Task: estimate the LDA result for tetragonal Ge<sub>2</sub>LaNiZn(100) (#119) (4.1 Å slab).
Answer: density of states within about 0.2 eV of the Fermi energy 0.472 states/eV per atom

Task: estimate the r2SCAN result for tetragonal HfMgSc(100) (#129) (9.5 Å slab).
Answer: density of states within about 0.2 eV of the Fermi energy 1.073 states/eV per atom

Task: estimate the r2SCAN result for a (100) film of Au<sub>8</sub>Pd<sub>2</sub>Y (with a thickness of about 7 Å, orientation given in the ordered crystal's own axes) (remark: doubtful).
Answer: density of states within about 0.2 eV of the Fermi energy 0.394 states/eV per atom

Task: estimate the BEEF-vdW result for a (100) film of Au<sub>2</sub>BaInSn (~9 Å thick, outermost Au replaced by Pt) (remark: doubtful).
Answer: density of states within about 0.2 eV of the Fermi energy 0.656 states/eV per atom